GaAl2In3N5As [Cm] / PET-OMat-S (machine-learned potential) / E_form -0.24 eV/atom